Task: estimate the PET-OMat-S (machine-learned potential) result for Pd2Cu2Ag3 in Cm.
Answer: cell volume per atom 15.4 A^3/atom

Q: What does PET-OMAD-S (machine-learned potential) give for NaHS in Pmc2_1, #26?
A: The cell volume per atom is 21.6 A^3/atom.